First-principles data

| Compound | Space group | Case | Theory | Remark | Result |
|---|---|---|---|---|---|
| Pb₃CdSe₄ | C2/m | ε_biax = -0.75% in the (010) plane | DFT (r2SCAN) | - | lattice constant a 14.07 Å; lattice constant b 4.309 Å; lattice constant c 7.391 Å; density 7.903 g/cm³; mean distance to the nearest neighbour 2.924 Å; shortest distance from Pb to its first shell of neighbours 2.976 Å |
| AuPO₄ | C2/c | - | r²SCANh | - | calculated band gap 3.08 eV |
| Ga₂S₂Te | Cc | ε_[100] = -1.5%, uniaxial | evGW0@PBEsol | - | calculated smallest direct gap 2.940 eV |
| Zr₄PtGe | I422 | - | DFT (PBEsol) | - | energy of formation -0.75 eV per atom |
| Hg₄Se₂STe | Pm | - | DFT (r2SCAN) | - | energy of formation -0.21 eV per atom |
| Y₂CuAgC | P4/mmm | - | optB88-vdW | - | lowest optical phonon at the zone centre (negative if imaginary) 65.50 cm⁻¹ |
| ScYPt₂ | P4/mmm | - | DFT (PBEsol) | - | lowest optical phonon at the zone centre (negative if imaginary) 69.17 cm⁻¹; resistivity from phonons at 300 K (in the basal plane) 15.51 μΩ cm; resistivity from phonons at 300 K (along c) 18.15 μΩ cm; electron-phonon coupling constant λ 0.564; electrons' mean free path at 300 K 5.923 nm |
| ZrTiSi | P-62m | - | DFT (PBEsol) | - | volume 17.2 Å³ per atom |
| MgZnSb₂O₇ | C2 | - | DFT (PBEsol) | - | energy of formation -1.57 eV per atom |
| IrGe₂ | Pnnm | - | DFT-LDA | - | density of states within about 0.2 eV of the Fermi level 0.419 states/eV per atom |
| Hf2PdAu3 | P4mm | - | DFT (r2SCAN) | - | volume 17.9 Å³ per atom |
| TaV3Ga2C2 | P3m1 | - | hybrid DFT (HSE06) | - | volume 12.3 Å³ per atom |
| Zr3S4Te2 | P3m1 | -3% biaxial strain in the (0001) plane | r²SCAN+D3(BJ) | - | lattice constant a 3.650 Å; lattice constant c 18.86 Å; density 5.015 g/cm³; mean distance to the nearest neighbour 2.616 Å; shortest distance from Te to its first shell of neighbours 2.888 Å; longest distance from Te to its first shell of neighbours 2.890 Å |
| Pb₅S₂Se₃ | R3m | - | rev-vdW-DF2 | doubtful: it relaxed to a cell whose proportions differ from the given one's by over 8% | mean electron mass 0.41 electron masses |
| BaTiN2 | P4/nmm | - | DFT (PBEsol) | - | shear modulus (Hill average) 49.41 GPa; Young's modulus (Hill average) 129.6 GPa; Poisson's ratio (Hill average) 0.311; longitudinal speed of sound in a polycrystal 5.638 km/s; transverse speed of sound in a polycrystal 2.953 km/s |
| CdSnZn₂Te₄ | I-4 | - | DFT (r2SCAN) | - | energy of formation -0.37 eV per atom |
| CrGa₂S₄ | P-3m1 | +1.5% biaxial strain in (0001), no Poisson relaxation | r²SCAN+rVV10 | without LO-TO splitting | top optical phonon 377 cm⁻¹ |
| PtPd2Cd | Cmmm | - | hybrid DFT (HSE06) | - | volume 15.9 Å³ per atom |
| Zn₂Pb₂Bi₃As | C2 | - | LAK | doubtful: it includes the strain energy of another functional's geometry | energy of formation 0.02 eV per atom |
| Nb₂Mn₃Si | R-3m | - | hybrid DFT (HSE06) | doubtful | energy of formation 0.00 eV per atom |
| Zn₂STe | P-4m2 | - | DFT (r2SCAN) | - | lowest optical phonon at the zone centre (negative if imaginary) 71.05 cm⁻¹ |
| LaNiGe₃ | I4mm | - | PET-OMAD-S (machine-learned potential) | - | lowest optical phonon at the zone centre (negative if imaginary) 93.11 cm⁻¹ |
| In₂Ga₂BAs₅ | I-4m2 | - | DFT (r2SCAN) | - | volume 22.9 Å³ per atom |
| Ga3AlAsSbP2 | Pmm2 | - | HISS+SOC | doubtful | hole mass (harmonic mean over directions) 0.217 m_e |